At the RPBE level, B substituting on the Si site at the (211) twin interface in C11b-type WSi2 (Γ = 1/0.85 atoms/nm²) (remark: not checked against measurements) shows a segregation energy at the most stable site, relative to a substitutional site in bulk WSi2 (negative = favorable segregation) of -1.06 eV.